Computed values

| Formula | Symmetry | Theory | Result |
|---|---|---|---|
| LaSeCl | #62 | r2SCAN+rVV10 | one-dimensional r.m.s. amplitude of vibration of lanthanum atoms at 0 K 0.037 Å; one-dimensional r.m.s. amplitude of vibration of selenium atoms at 0 K 0.043 Å; one-dimensional r.m.s. amplitude of vibration of chlorine atoms at 0 K 0.052 Å |
| Ba₃Sr₃Bi₂N₂ | #194 | r2SCAN+rVV10 | one-dimensional r.m.s. amplitude of vibration of barium atoms at 0 K 0.041 Å; one-dimensional r.m.s. amplitude of vibration of strontium atoms at 0 K 0.050 Å; one-dimensional r.m.s. amplitude of vibration of bismuth atoms at 0 K 0.038 Å; one-dimensional r.m.s. amplitude of vibration of nitrogen atoms at 0 K 0.065 Å |
| Al2(HPO3)3 | P63/m | DFT-r2SCAN | one-dimensional r.m.s. amplitude of vibration of aluminum atoms at 0 K 0.047 Å; one-dimensional r.m.s. amplitude of vibration of hydrogen atoms at 0 K 0.128 Å; one-dimensional r.m.s. amplitude of vibration of phosphorus atoms at 0 K 0.042 Å; one-dimensional r.m.s. amplitude of vibration of oxygen atoms at 0 K 0.059 Å |
| K2ZrGe2O7 | C2/c | DFT-r2SCAN | one-dimensional r.m.s. amplitude of vibration of potassium atoms at 0 K 0.063 Å; one-dimensional r.m.s. amplitude of vibration of zirconium atoms at 0 K 0.034 Å; one-dimensional r.m.s. amplitude of vibration of germanium atoms at 0 K 0.036 Å; one-dimensional r.m.s. amplitude of vibration of oxygen atoms at 0 K 0.062 Å |
| AgScSnS₄ | #74 | DFT-r2SCAN | one-dimensional r.m.s. amplitude of vibration of silver atoms at 0 K 0.049 Å; one-dimensional r.m.s. amplitude of vibration of scandium atoms at 0 K 0.051 Å; one-dimensional r.m.s. amplitude of vibration of tin atoms at 0 K 0.039 Å; one-dimensional r.m.s. amplitude of vibration of sulfur atoms at 0 K 0.052 Å |
| RbGaPH | #156 | DFT-r2SCAN | one-dimensional r.m.s. amplitude of vibration of rubidium atoms at 0 K 0.056 Å; one-dimensional r.m.s. amplitude of vibration of gallium atoms at 0 K 0.045 Å; one-dimensional r.m.s. amplitude of vibration of phosphorus atoms at 0 K 0.053 Å; one-dimensional r.m.s. amplitude of vibration of hydrogen atoms at 0 K 0.141 Å |
| Ba2SnO2Se2 | I4/mmm | DFT-r2SCAN | one-dimensional r.m.s. amplitude of vibration of barium atoms at 0 K 0.038 Å; one-dimensional r.m.s. amplitude of vibration of tin atoms at 0 K 0.034 Å; one-dimensional r.m.s. amplitude of vibration of oxygen atoms at 0 K 0.066 Å; one-dimensional r.m.s. amplitude of vibration of selenium atoms at 0 K 0.042 Å |
| Nb₃Se₄ | #176 | DFT-r2SCAN | one-dimensional r.m.s. amplitude of vibration of niobium atoms at 0 K 0.035 Å; one-dimensional r.m.s. amplitude of vibration of selenium atoms at 0 K 0.038 Å |
| CuBr₂ | #12 | r2SCAN+rVV10 | one-dimensional r.m.s. amplitude of vibration of copper atoms at 0 K 0.055 Å; one-dimensional r.m.s. amplitude of vibration of bromine atoms at 0 K 0.051 Å |
| 2H delafossite CuFeO₂ | - | r2SCAN+U | one-dimensional r.m.s. amplitude of vibration of copper atoms at 0 K 0.050 Å; one-dimensional r.m.s. amplitude of vibration of iron atoms at 0 K 0.040 Å; one-dimensional r.m.s. amplitude of vibration of oxygen atoms at 0 K 0.053 Å |
| Na₆MnO₄ | #186 | r2SCAN+U | one-dimensional r.m.s. amplitude of vibration of sodium atoms at 0 K 0.067 Å; one-dimensional r.m.s. amplitude of vibration of manganese atoms at 0 K 0.044 Å; one-dimensional r.m.s. amplitude of vibration of oxygen atoms at 0 K 0.066 Å |
| K₂SbB₃O₈ | #14 | DFT-r2SCAN | one-dimensional r.m.s. amplitude of vibration of potassium atoms at 0 K 0.060 Å; one-dimensional r.m.s. amplitude of vibration of antimony atoms at 0 K 0.030 Å; one-dimensional r.m.s. amplitude of vibration of boron atoms at 0 K 0.052 Å; one-dimensional r.m.s. amplitude of vibration of oxygen atoms at 0 K 0.058 Å |
| Sc2Se3 | C2/m | DFT-r2SCAN | one-dimensional r.m.s. amplitude of vibration of scandium atoms at 0 K 0.048 Å; one-dimensional r.m.s. amplitude of vibration of selenium atoms at 0 K 0.042 Å |
| GeTe₂F₁₂ | #58 | r2SCAN+rVV10 | one-dimensional r.m.s. amplitude of vibration of germanium atoms at 0 K 0.040 Å; one-dimensional r.m.s. amplitude of vibration of tellurium atoms at 0 K 0.041 Å; one-dimensional r.m.s. amplitude of vibration of fluorine atoms at 0 K 0.071 Å |
| α-LiFe₅O₈ | - | r2SCAN+U | one-dimensional r.m.s. amplitude of vibration of lithium atoms at 0 K 0.086 Å; one-dimensional r.m.s. amplitude of vibration of iron atoms at 0 K 0.038 Å; one-dimensional r.m.s. amplitude of vibration of oxygen atoms at 0 K 0.054 Å |
| V(BF₄)₂ | #12 | r2SCAN+U+rVV10 | one-dimensional r.m.s. amplitude of vibration of vanadium atoms at 0 K 0.051 Å; one-dimensional r.m.s. amplitude of vibration of boron atoms at 0 K 0.059 Å; one-dimensional r.m.s. amplitude of vibration of fluorine atoms at 0 K 0.068 Å |
| LaUO₂Cl₂ | #99 | r2SCAN+U | one-dimensional r.m.s. amplitude of vibration of lanthanum atoms at 0 K 0.033 Å; one-dimensional r.m.s. amplitude of vibration of uranium atoms at 0 K 0.030 Å; one-dimensional r.m.s. amplitude of vibration of oxygen atoms at 0 K 0.058 Å; one-dimensional r.m.s. amplitude of vibration of chlorine atoms at 0 K 0.057 Å |
| MnIn₂TiO₆ | #146 | r2SCAN+U | one-dimensional r.m.s. amplitude of vibration of manganese atoms at 0 K 0.043 Å; one-dimensional r.m.s. amplitude of vibration of indium atoms at 0 K 0.033 Å; one-dimensional r.m.s. amplitude of vibration of titanium atoms at 0 K 0.039 Å; one-dimensional r.m.s. amplitude of vibration of oxygen atoms at 0 K 0.055 Å |
| SrAl₂O₄ | #4 | DFT-r2SCAN | one-dimensional r.m.s. amplitude of vibration of strontium atoms at 0 K 0.042 Å; one-dimensional r.m.s. amplitude of vibration of aluminum atoms at 0 K 0.044 Å; one-dimensional r.m.s. amplitude of vibration of oxygen atoms at 0 K 0.059 Å |
| Nb3Au2 | I4/mmm | DFT-r2SCAN | one-dimensional r.m.s. amplitude of vibration of niobium atoms at 0 K 0.034 Å; one-dimensional r.m.s. amplitude of vibration of gold atoms at 0 K 0.032 Å |
| Cr | Im-3m | DFT-r2SCAN | one-dimensional r.m.s. amplitude of vibration of chromium atoms at 0 K 0.038 Å |
| ordered Mg₀.₅Zn₀.₅S | #33 | DFT-r2SCAN | one-dimensional r.m.s. amplitude of vibration of magnesium atoms at 0 K 0.059 Å; one-dimensional r.m.s. amplitude of vibration of zinc atoms at 0 K 0.048 Å; one-dimensional r.m.s. amplitude of vibration of sulfur atoms at 0 K 0.052 Å |
| ErCd | #221 | DFT-r2SCAN | one-dimensional r.m.s. amplitude of vibration of erbium atoms at 0 K 0.038 Å; one-dimensional r.m.s. amplitude of vibration of cadmium atoms at 0 K 0.045 Å |
| KNdGeS4 | P21 | r2SCAN+rVV10 | one-dimensional r.m.s. amplitude of vibration of potassium atoms at 0 K 0.070 Å; one-dimensional r.m.s. amplitude of vibration of neodymium atoms at 0 K 0.039 Å; one-dimensional r.m.s. amplitude of vibration of germanium atoms at 0 K 0.043 Å; one-dimensional r.m.s. amplitude of vibration of sulfur atoms at 0 K 0.056 Å |